zircon-type erbium orthovanadate
functional: DFT (r2SCAN)
bulk modulus divided by modulus of rigidity: 2.62
compressional wave velocity: 6.13 km s⁻¹
shear-wave speed c$_{s}$: 3.09 km s⁻¹
average sound speed v$_{avg}$: 3.46 km s⁻¹
Debye temperature: 439 K
glass limit of κ$_{lat}$: 1.2 W/(m·K)

Y3ZrAl8 [P3m1]
functional: DFT (r2SCAN)
remark: metallic, and in good metals electrons carry most of the heat
bulk modulus divided by modulus of rigidity: 1.24
compressional wave velocity: 6.86 km s⁻¹
shear-wave speed c$_{s}$: 4.28 km s⁻¹
average sound speed v$_{avg}$: 4.72 km s⁻¹
Debye temperature: 522 K
glass limit of κ$_{lat}$: 1.2 W/(m·K)

La-Rh-Zn compound LaRhZn$_{11}$ [C2/m]
functional: DFT (r2SCAN)
remark: metallic, and in good metals electrons carry most of the heat
bulk modulus divided by modulus of rigidity: 2.06
compressional wave velocity: 4.49 km s⁻¹
shear-wave speed c$_{s}$: 2.44 km s⁻¹
average sound speed v$_{avg}$: 2.72 km s⁻¹
Debye temperature: 323 K
glass limit of κ$_{lat}$: 0.83 W/(m·K)

rubidium plutonium chloride (Rb$_{2}$PuCl$_{5}$) [Pnma]
functional: r2SCAN+rVV10
bulk modulus divided by modulus of rigidity: 1.86
compressional wave velocity: 3.01 km s⁻¹
shear-wave speed c$_{s}$: 1.68 km s⁻¹
average sound speed v$_{avg}$: 1.87 km s⁻¹
Debye temperature: 181 K
glass limit of κ$_{lat}$: 0.38 W/(m·K)

N2 Nd4 Te3 [Pnma]
functional: r2SCAN+rVV10
bulk modulus divided by modulus of rigidity: 2.28
compressional wave velocity: 3.67 km s⁻¹
shear-wave speed c$_{s}$: 1.93 km s⁻¹
average sound speed v$_{avg}$: 2.16 km s⁻¹
Debye temperature: 214 K
glass limit of κ$_{lat}$: 0.46 W/(m·K)

P4 S3 Sc8 [C2/m]
functional: DFT (r2SCAN)
remark: metallic, and in good metals electrons carry most of the heat
bulk modulus divided by modulus of rigidity: 1.45
compressional wave velocity: 7.35 km s⁻¹
shear-wave speed c$_{s}$: 4.41 km s⁻¹
average sound speed v$_{avg}$: 4.88 km s⁻¹
Debye temperature: 543 K
glass limit of κ$_{lat}$: 1.3 W/(m·K)

Mn-Fe-Ir compound Mn$_{3}$FeIr$_{12}$ [P4/mmm]
functional: DFT (r2SCAN)
remark: metallic, and in good metals electrons carry most of the heat
bulk modulus divided by modulus of rigidity: 1.78
compressional wave velocity: 5.19 km s⁻¹
shear-wave speed c$_{s}$: 2.94 km s⁻¹
average sound speed v$_{avg}$: 3.27 km s⁻¹
Debye temperature: 405 K
glass limit of κ$_{lat}$: 1.1 W/(m·K)

strontium calcium phosphide (Sr$_{2}$CaP$_{2}$) [Ibam]
functional: r2SCAN+rVV10
bulk modulus divided by modulus of rigidity: 1.97
compressional wave velocity: 4.78 km s⁻¹
shear-wave speed c$_{s}$: 2.63 km s⁻¹
average sound speed v$_{avg}$: 2.93 km s⁻¹
Debye temperature: 282 K
glass limit of κ$_{lat}$: 0.58 W/(m·K)

platinum silicide [P6$_{3}$/mmc]
functional: DFT (r2SCAN)
remark: metallic, and in good metals electrons carry most of the heat
bulk modulus divided by modulus of rigidity: 3.13
compressional wave velocity: 4.91 km s⁻¹
shear-wave speed c$_{s}$: 2.32 km s⁻¹
average sound speed v$_{avg}$: 2.61 km s⁻¹
Debye temperature: 310 K
glass limit of κ$_{lat}$: 0.84 W/(m·K)

lead bismuth telluride (PbBi$_{4}$Te$_{7}$) [P$\bar{3}$m1]
functional: r2SCAN+rVV10
bulk modulus divided by modulus of rigidity: 1.61
compressional wave velocity: 2.73 km s⁻¹
shear-wave speed c$_{s}$: 1.59 km s⁻¹
average sound speed v$_{avg}$: 1.76 km s⁻¹
Debye temperature: 161 K
glass limit of κ$_{lat}$: 0.31 W/(m·K)

V-Ir-Ga compound V$_{4}$Ir$_{5}$Ga [P4/mmm]
functional: DFT (r2SCAN)
remark: metallic, and in good metals electrons carry most of the heat
bulk modulus divided by modulus of rigidity: 2.03
compressional wave velocity: 5.46 km s⁻¹
shear-wave speed c$_{s}$: 2.98 km s⁻¹
average sound speed v$_{avg}$: 3.32 km s⁻¹
Debye temperature: 412 K
glass limit of κ$_{lat}$: 1.1 W/(m·K)

ordered Sr$_{1.5}$Ca$_{1.5}$Ru$_{2}$O$_{7}$ [P1]
functional: DFT (r2SCAN)
bulk modulus divided by modulus of rigidity: 2.47
compressional wave velocity: 6.70 km s⁻¹
shear-wave speed c$_{s}$: 3.44 km s⁻¹
average sound speed v$_{avg}$: 3.85 km s⁻¹
Debye temperature: 492 K
glass limit of κ$_{lat}$: 1.4 W/(m·K)

ordered ScHf$_{0.75}$Zr$_{0.25}$N$_{2}$ [R$\bar{3}$m]
functional: DFT (r2SCAN)
remark: metallic, and in good metals electrons carry most of the heat
bulk modulus divided by modulus of rigidity: 1.33
compressional wave velocity: 7.65 km s⁻¹
shear-wave speed c$_{s}$: 4.69 km s⁻¹
average sound speed v$_{avg}$: 5.18 km s⁻¹
Debye temperature: 683 K
glass limit of κ$_{lat}$: 1.9 W/(m·K)

monoclinic cesium tin chloride
functional: r2SCAN+rVV10
bulk modulus divided by modulus of rigidity: 2.31
compressional wave velocity: 2.34 km s⁻¹
shear-wave speed c$_{s}$: 1.23 km s⁻¹
average sound speed v$_{avg}$: 1.37 km s⁻¹
Debye temperature: 127 K
glass limit of κ$_{lat}$: 0.26 W/(m·K)

scandium iron phosphide (Sc$_{3}$Fe$_{4}$P$_{4}$) [Immm]
functional: DFT (r2SCAN)
remark: metallic, and in good metals electrons carry most of the heat
bulk modulus divided by modulus of rigidity: 1.53
compressional wave velocity: 6.27 km s⁻¹
shear-wave speed c$_{s}$: 3.70 km s⁻¹
average sound speed v$_{avg}$: 4.10 km s⁻¹
Debye temperature: 507 K
glass limit of κ$_{lat}$: 1.3 W/(m·K)

yttrium iron oxide (Y$_{2}$FeO$_{5}$) [Pnma]
functional: r2SCAN+U
bulk modulus divided by modulus of rigidity: 2.38
compressional wave velocity: 6.88 km s⁻¹
shear-wave speed c$_{s}$: 3.57 km s⁻¹
average sound speed v$_{avg}$: 4.00 km s⁻¹
Debye temperature: 503 K
glass limit of κ$_{lat}$: 1.4 W/(m·K)